DFT results

crystal	space group	method	shear modulus (Hill average) [GPa]	Young's modulus (Hill average) [GPa]	Poisson's ratio (Hill average)	longitudinal speed of sound in a polycrystal [km/s]	transverse speed of sound in a polycrystal [km/s]	elastic Debye temperature [K]
Mn₂PtPd₂Ni₃	Pmm2, orthorhombic	PET-OMat-S (machine-learned potential)	75.14	193.9	0.290	4.834	2.628	369.0